Simulation summary

a single Sb adatom on bare RuO2(110) (unreacted with the surface) was studied in r2SCAN+rVV10 (remark: this method missed its lab check; the slab's magnetism may be an artefact), where its energy gain on adsorption of an isolated atom, E(slab) + E(free atom) − E(adatom/slab) equals 2.90 eV.

Within optB88-vdW//rev-vdW-DF2, the reaction SiH2I2* → SiHI2* + H* on Co/Si-terminated CoSi(100) precovered with 3.2 Me-amd per nm² (1.56 nm² cell, Me-amd: N,N'-dimethylacetamidinate) (remark: not checked against measurements; it may split as it lands; the layer rearranges into a lower form than its reference; the layer has a lower arrangement that the search missed) is found to have an energy change of the surface reaction, each species adsorbed on its own of -0.81 eV.

Within r2SCAN meta-GGA, a Zn atom (bonded to 4 O; 3.49 Å from the defect) at an O vacancy holding one H (charge -1; as H on metal; the missing O was bonded to 1 In, 1 Ga and 2 Zn; nearest metals Ga at 1.8 Å, Zn at 1.8 Å, In at 2.4 Å, Zn at 2.4 Å and Ga at 2.6 Å) in amorphous In-Ga-Zn oxide (In:Ga:Zn = 3:2:1) (remark: such values missed their lab check; a learned potential made the glass; it may ionize in a larger cell; metals trap two of the electrons, and in HSE06 such forms are almost never as stable as charge +1; the sign means little, as η is near 1) is found to have an electric quadrupole interaction constant C_Q(⁶⁷Zn) of -25.5 MHz and an EFG asymmetry parameter η of 0.96.

Within PBEsol ΔSCF on r2SCAN+rVV10 geometries, a C atom (in a molecule with no bond to the surface; bonded to H, 2 C and Pt; one of 4 alike) of intact adsorbed Pt(MeCp)Me3 on amorphous Al2O3 surface at a coverage of 7.2 OH per nm² (coverage 0.90 × 10¹⁴ cm⁻²) (remark: not checked against measurements; one small patch, and a learned potential made the glass; the surface is metastable, as it has a lower form) is found to have a core-level C 1s binding-energy shift (relative to C bonded to H, 2 C and Pt in gaseous Pt(MeCp)Me3, a mean over 4 such atoms) of -0.84 eV.

GeH4 adsorbed on bare Cu(100) (coverage 0.99 per nm², reacted: split into GeH3 (on Cu) and H (on Cu), 1 Ge-H bond opened) was studied in r2SCAN+rVV10, where its d_min(Ge_ads-Cu_surf) equals 2.48 Å and its d_min(H_ads-Cu_surf) equals 1.65 Å.

The etch step (*O)2(*S)SiF + HF(g) + NH3(g) → (*O)(*S)SiF2 + *OH + NH3(g) (HF breaking the Si-O back bond, with NH3 as the proton's relay; S in place of one of the site's O neighbours) on α-cristobalite SiO2(101) with 4.9 single silanols per nm² (1.63 nm² cell) was studied in RPBE//r2SCAN+rVV10 (remark: not checked against measurements), where its ΔE (separated reactants → separated products) equals 0.38 eV and its energy of the separated products relative to the separated reactants, at the most favourable site found equals -0.03 eV.

The 12 O atoms (those within 4 Å of the defect) at an O vacancy (charge +2; the missing O was bonded to 3 Ga; nearest metals Ga at 1.6 Å, Ga at 2.0 Å, Ga at 2.1 Å, Ga at 3.6 Å and Ga at 3.6 Å) in a-Ga2O3 was studied in r2SCAN meta-GGA (remark: not checked against measurements; a learned potential made the glass; includes a lasting rearrangement of the glass; without the cell's charged background, about 0.2 eV higher per unit of positive charge), where its mean O 1s ΔBE (initial state, same atoms, defective minus defect-free) equals 0.14 eV.

The O atom (of those within 4 Å) whose 1s level changes most at an O vacancy holding one H (charge -1; with two electrons trapped on metals) in In-Ga-O in the amorphous phase (In:Ga at. ratio 2:1) was studied in LAK on r2SCAN geometries (remark: such values missed their lab check; a learned potential made the glass; most sites may ionize in a larger cell; some sites aren't minima in HSE06; some sites include a lasting rearrangement of the glass; most sites are probably less stable than at charge +1), where its unsigned ¹⁷O QCC (C_Q), avg. of the 5 O(3 In, 1 Ga) sites equals 2.48 MHz and its unsigned ¹⁷O QCC (C_Q), avg. of the 5 O(1 In, 2 Ga) sites equals 4.82 MHz.

Within HSE06 hybrid DFT, the boron–vacancy complex (B_{Al}–V_{N}) in wurtzite AlN (spin-polarized, total moment 0 μB at charge state +1 and 1 μB at charge state 0) (remark: such energies were too low in their lab check) is found to have a vertical photoluminescence energy for electron capture at charge +1 of 0.22 eV, a vertical photoionisation energy for electron release from charge state 0 of 1.94 eV, a vertical photoluminescence energy for hole capture at charge 0 of 3.66 eV and a Franck-Condon photoionization energy for hole release from charge +1 of 5.38 eV.

Within rev-vdW-DF2, CH3CCH2_ads → CH2CCH2_ads + H_ads on aluminum-terminated NiAl(100) is found to have a stretched C-H bond length in the TS geometry (bond breaking) of 1.43 Å, an imaginary frequency of the transition state (magnitude, rigid slab) of 1089 1/cm, a total net Bader charge of the adsorbed species in the TS geometry of -1.68 e and an E_ZPE(TS) − E_ZPE(IS) of -0.13 eV.

Rh (fcc) sigma-3 (111)[1-10] symmetric tilt grain boundary containing Ag (one solute per 0.75 nm² of boundary area) was studied in RPBE (remark: only its sign in r2SCAN was checked against measurements), where its change in ideal work of separation per segregant atom, Rice-Wang thermodynamic model, segregant at its most favourable site on either fracture surface (negative if embrittling) equals -0.96 eV.

the gas-phase reaction HfCp2Cl2 + Si(OSiH3)3 → HfCp2Cl + SiCl(OSiH3)3 (second reactant: a molecular model of an E′ centre, which is a threefold Si with an unpaired electron; surface modeled: silica) was studied in ωB97X-D3(BJ), where its first product's Hirshfeld charge on hafnium equals 0.39 e, its length of the newly formed Si–Cl bond in the second product equals 2.06 Å, its second-product Mayer bond order for the newly created Si–Cl bond equals 1.12 and its Hirshfeld partial charge on Si at the reaction center of the second product equals 0.57 e.

Within r2SCAN meta-GGA, a freestanding nanowire (growth direction [100], diameter 0.6 nm) of cubic CoSi2 (space group Fm-3m, cubic) (12-atom Co4Si8 repeat unit) (remark: partly reconstructed from the ideal cut; magnetic here, unlike the bulk, perhaps spuriously; another spin state competes; another spin state is nearly tied, and may conduct very differently) is found to have a broadened density of states at the Fermi level (EF in the band gap) of 0.0345 states/(eV atom).

a substrate-free Hf0.5Zr0.5O2 film 8 cation layers thick, cut parallel to the (112) plane of the tetragonal P42/nmc crystal (Miller indices referred to a 3.6 × 3.6 × 5.2 Å cell, alternating Hf and Zr planes, 1 HCl adsorbed per 37 Å² cell on each surface) was studied in r2SCAN+rVV10 (remark: not checked against measurements; it may have no barrier to the lower form; sensitive to the arrangement of H; only metastable), where its average cation Bader charge in cation layer 7 (counted from the surface with the higher vacuum level) equals 2.65 e and its average cation Bader charge in cation layer 8 (counted from the surface with the higher vacuum level) equals 2.62 e.

Within rev-vdW-DF2//r2SCAN+rVV10, the etch step (*Si)2(*SiF)SiF + HF(g) → (*Si)2SiF2 + *SiHF (HF breaking the Si-Si dimer bond; biaxially strained by +2%) on silicon (100) surface in the 2×1 reconstruction with one fluorine atom at each end of every dimer (simulation cell of 1.23 nm²) (remark: r2SCAN+rVV10 missed its lab check on barriers) is found to have a reaction barrier measured from the adsorbed initial state of 1.45 eV.

initially bare Al(100), after adsorbing 3.1 I per nm² (1.27 nm² cell) was studied in r2SCAN+rVV10 (remark: a rebuilt layer, which a real surface needn't reach), where its pre-modification mean Bader charge of surface Al that becomes bonded to 1 added I equals 0.00 e, its Q_Bader (mean, after modification) of surface Al bonded to 1 added I equals 0.24 e, its avg. Al-Al back bond length, surface before modification, intact bonds, surface Al with 1 added I equals 2.841 Å and its dbb(Al–Al), mean over intact back bonds, after modification, surface Al bonded to 1 added I equals 2.807 Å.

the reaction Ru(C6H6)(chd)* → Ru(C6H6)* + chd* on Al/Ru-terminated RuAl(110) (chd: 1,3-cyclohexadiene) was studied in r2SCAN+rVV10//rev-vdW-DF2 (remark: the same calculation in rev-vdW-DF2 missed its lab check; the path may rise further; only an estimate, as no saddle converged; the slab's lower magnetic state isn't used), where its forward barrier Ea,fwd, referenced to the adsorbed reactant equals 1.29 eV and its transition-state energy relative to the gas-phase reactant equals 0.02 eV.

A gain peak (mostly the C-C stretch of CH3 bonded to C) in the infrared difference spectrum (after less before, reacting groups only, field normal to the surface, 20 cm-1 line width) of the step Hf(NEtMe)4 → Hf(NEtMe)3* + NEtMe* on pristine (0001) face of beta-Si3N4 (in-plane cell area of 1.5 nm²) was studied in r2SCAN+rVV10 (remark: not checked against measurements; the product may have lower forms), where its IR intensity increase ΔI per cell, as one line of the same peak height equals 15 km/mol.

NaCl-type SrO with 1 Mg substituted for Sr per 16 formula units (SG R3m, σij = 0, pseudocubic a ≤ b ≤ c) was studied in DFT (PBEsol) (remark: not checked against measurements; includes local shifts around the defects), where its average Sr polar off-centering along a equals 0.025 Å, its mean polar displacement Δ_Sr along b equals 0.025 Å, its average polar displacement of Sr along c equals 0.025 Å and its ionic polarization calculated from formal charges equals 6.6 μC/cm².

The recoil ejection of Cl from the surface of initially clean a-InGaZnO4 carrying 0.9 HCl per square nanometre (outward normal impulse on an outermost chlorine atom bound to the surface via 2 zinc neighbors, 1.16 nm² simulation cell at 0 K) was studied in HSE06 on r2SCAN geometries (remark: not checked against measurements; not converged with the k-mesh; a learned potential made the glass), where its vertical dissociation energy for removing a neutral chlorine atom at fixed geometry equals 4.66 eV.

Within r2SCAN+rVV10, a single gold adatom at a close-packed step of Ir(100) (remark: this method missed its lab check on barriers) is found to have an Ea for hopping on the upper terrace of 0.594 eV, an edge-diffusion activation barrier at the lower step edge (hop mechanism) of 0.416 eV, an Ea for step descent by hopping (initial state at the upper step edge) of 0.725 eV and a step-edge (Ehrlich–Schwoebel) barrier for interlayer hopping, descent saddle minus terrace saddle of 0.089 eV.

Within r2SCAN meta-GGA, a Ga atom (with a share of the trapped electrons; neighbours O at 1.91, 1.91 and 1.98 Å; nearest metal In at 2.68 Å; 2.96 Å from the defect) at interstitial H (charge -1; as a hydroxyl; nearest metals Ga at 2.4 Å, Zn at 2.4 Å, In at 2.7 Å, Ga at 3.0 Å and Ga at 3.0 Å) in amorphous In-Ga-Zn oxide (In:Ga:Zn = 1:3:2) (remark: such values missed their lab check; a learned potential made the glass; metals trap two of the electrons, and in HSE06 such forms are almost never as stable as charge +1; the sign means little, as η is near 1) is found to have a ⁷¹Ga NMR quadrupolar coupling parameter C_Q of 19.7 MHz and an EFG asymmetry parameter η of 0.99.

Within HSE06 ΔSCF on r2SCAN+rVV10 geometries, a surface O atom (bonded to 3 Hf; 3.1 Å below the adsorbate-free surface's top heavy atom) beside intact adsorbed Si(OEt)4 on fluorinated m-HfO2(-111) slab with 18.3 F atoms per nm² of surface (coverage 0.76 × 10¹⁴ cm⁻²) (remark: its lab check passed, but had no case like this; the surface is metastable, as it has a lower form; a bond of the surface opens) is found to have a binding energy Eb of the oxygen 1s level with respect to the vacuum level of the surface without adsorbates (calibrated to one measured line) of 537.91 eV and a ΔEB(O 1s) relative to the substrate line of -0.04 eV.

Within RPBE on rescaled r2SCAN geometries, a suspended (100)-oriented film, 1.79 nm in thickness, of cubic TaC (space group Fm-3m, cubic) (8-layer slab at 300 K, current in the [011] direction) (remark: not checked against measurements) is found to have a width-normalized ballistic conductance at ΔEF = -0.2 eV of 21.6 G₀/nm, a width-normalized ballistic conductance at ΔEF = -0.1 eV of 22.5 G₀/nm, a width-normalized ballistic conductance at ΔEF = +0.1 eV of 25.1 G₀/nm and a width-normalized ballistic conductance at ΔEF = +0.2 eV of 26.0 G₀/nm.